First-principles data

| compound | symmetry | method | result |
|---|---|---|---|
| Eu2ScSbO6 | Fm-3m | r²SCAN + spin-orbit coupling | europium orbital moment m_orb for S ∥ a -0.010 μB |
| FeRuIr6 | P4/mmm | DFT (r2SCAN) | cell volume per atom 14 Å³/atom |
| LaWO₄Cl | #62 | DFT (r2SCAN) | La 5d orbital occupancy per atom 1.1; DOS-weighted average of E − E_VBM over occupied La 5d states -2.62 eV; La 4f orbital occupancy per atom 0.2; DOS-weighted average of E − E_VBM over occupied La 4f states -1.68 eV; W 5d orbital occupancy per atom 3.1; DOS-weighted average of E − E_VBM over occupied W 5d states -3.95 eV |
| C₁₂H₈MnN₈ | #4 | r²SCAN+rVV10 shifted to the HSE06 gap | principal refractive index at 589 nm (42° from a) 1.77; refractive index n_b at 589 nm 1.99; RI at 589 nm (21° from the c axis) 2.03 |
| HgMnBr4 | R-3m | r²SCAN+U+rVV10 | magnetization M 0.8 μB/atom |
| Sr2CrWO6 | I4/mmm | r²SCAN+U | magnetization M 0.0 μB/atom |
| Sc₈Ru₂Ag | #44 | DFT (r2SCAN) | Re ε_r at 633 nm wavelength 3.7; ε_2 at 633 nm 19 |
| TlPaBr6 | C2/m | r²SCAN+rVV10 | hull distance 0.0 meV/atom; crystal binding energy relative to isolated atoms 3.70 eV atom⁻¹; D_calc 5.19 g/cm3; E_form (SOC) -1.422 eV atom⁻¹ |
| Ag5In2Cl12 | C2/m | r²SCAN+rVV10 | distance between the nearest indium and chlorine atoms 2.48 Å; distance between the nearest silver and chlorine atoms 2.49 Å |
| LiAgS | #67 | hybrid DFT (HSE06) | calculated VBM–CBM gap 2.6 eV |
| Sc₆CoAg₂ | #38 | DFT (r2SCAN) | worst-axis resistivity scaling figure of merit ρ_0 × λ 34.1 ×10⁻¹⁶ Ω m²; current spin polarization -18 % |
| AgMgP₂O₇ | #5 | DFT (r2SCAN) | average Ag Bader charge 1.13 e; average Mg Bader charge 1.79 e; average P Bader charge 3.89 e; average O Bader charge -1.53 e |
| DyTiGe | #129 | DFT (r2SCAN) | mean imaginary dielectric constant ε₂ due to interband transitions at wavelengths of 800 to 2500 nm 18 |
| SrN₂Br₂ | #12 | r²SCAN+rVV10 | ΔH_f -1.4 eV atom⁻¹ |
| Ag₂Au₃Sn | #65 | DFT (r2SCAN) | cell volume per atom 18 Å³/atom |
| Ba₄Au₃Bi | #139 | DFT (r2SCAN) | Bi 6p orbital occupancy per atom 4.8; occupied Bi 6p band center relative to the Fermi level -1.80 eV |
| HoYGeI₂ | #156 | r²SCAN+rVV10 | energy separation between the two highest valence bands 0.00 eV |
| La8InAl7O24 | Pm-3m | DFT (r2SCAN) | density-of-states mass of conduction electrons 0.96 m_0; effective conduction band density of states (300 K) 2.3e+19 per cm³; energy separation to the next conduction band 0.00 eV; hole effective mass m_h* 1.7 m_0; hole DOS effective mass 6.2 m_0; N_V (300 K) 3.9e+20 per cm³ |
| Y3Cu4Ge2Si2 | Immm | DFT (r2SCAN) | cell volume per atom 17 Å³/atom |
| PbCrIO₆ | #149 | DFT (r2SCAN) | I-site V_zz 3.70 ×10²¹ V/m²; EFG asymmetry parameter η at the I site 0.10; modulus of the iodine nuclear quadrupole coupling e²Qq/h 61.6 MHz; maximum iodine nuclear quadrupole resonance (NQR) frequency 18.4 MHz; O-site V_zz 13.2 ×10²¹ V/m²; EFG asymmetry parameter η at the O site 0.48 |
| ZnGa₆Sn | #123 | DFT (r2SCAN) | worst-axis resistivity scaling figure of merit ρ_0 × λ 7.20 ×10⁻¹⁶ Ω m² |
| LaAg2Al | Pnma | DFT (r2SCAN) | cell volume per atom 22 Å³/atom |
| MgIr | #65 | DFT (r2SCAN) | color coordinate L* 79; a* value 1; CIE b* 3; colour coordinate C* (CIELAB) 3 |
| Na2YbWO4(PO4) | Ibca | r²SCAN shifted to the HSE06 gap | RI (long-wavelength limit) 1.62; clamped-ion dielectric permittivity ε(∞) 2.61; refractive index at 589 nm 1.63; long-wavelength birefringence 0.038; birefringence at 589 nm 0.040; Abbe coefficient 75 |
| MgNiSn | P4/nmm | DFT (r2SCAN) | distance between the nearest nickel and tin atoms 2.60 Å; distance between the nearest magnesium and nickel atoms 2.73 Å |
| Sr4Pd2Ga3 | C2/m | DFT (r2SCAN) | single-crystal elastic constant C44 18.8 GPa; single-crystal elastic constant C55 18.1 GPa; single-crystal elastic constant C66 25.7 GPa; single-crystal elastic constant C15 -2.1 GPa; single-crystal elastic constant C25 -4.5 GPa; single-crystal elastic constant C35 7.0 GPa |
| KMgMnCl₆ | #15 | r²SCAN+U+rVV10 | density-of-states mass of conduction electrons 8.0 m_0; effective conduction band density of states (300 K) 5.7e+20 per cm³; energy distance to the next-lowest conduction band with the same spin orientation 0.00 eV; ΔE from CBM to opposite-spin CBM 2.65 eV; hole effective mass m_h* 8.2 m_0; hole DOS effective mass 4.4 m_0 |
| C₁₂H₉BrCl₃NO | #2 | r²SCAN+rVV10 | average electron effective mass 19.00 m_0 |
| RbCuAl(PO₄)₂ | #14 | r²SCAN+U | magnetization M 0.0 μB/atom |
| CsPbBiCl₆ | #149 | r²SCAN+rVV10 | cell volume per atom 37 Å³/atom |
| ZrCuGaAl | #47 | DFT (r2SCAN) | Zr 4d orbital occupancy per atom 3.4; occupied Zr 4d band center relative to the Fermi level -2.18 eV; Cu 3d orbital occupancy per atom 9.7; occupied Cu 3d band center relative to the Fermi level -3.04 eV; Ga 4s orbital occupancy per atom 1.1; occupied Ga 4s band center relative to the Fermi level -6.71 eV |
| In₅Bi₆ | #71 | r²SCAN+rVV10 | cell volume per atom 30 Å³/atom |